{"compound": "Hf5Te4", "space_group": "I4/m", "system": "Br substituting for Te, 1 in 12", "method": "HSE06", "density of states within about 0.4 eV of the Fermi level [states/eV per atom]": 0.442}